Calculated properties

| compound | space group | system | method | remark | result |
|---|---|---|---|---|---|
| MgCd₅Te₆ | P3m1 | zinc at the cadmium position (site 4 of 5), site fraction 1/15 | PBE | - | calculated largest spacing between adjacent energy levels near the Fermi level 0.894 eV; calculated highest occupied to lowest unoccupied eigenvalue gap 0.894 eV |
| LiAg2 | P-3m1 | - | PET-OMAD-S (machine-learned potential) | without LO-TO splitting | highest optical phonon frequency at Γ 373 1/cm |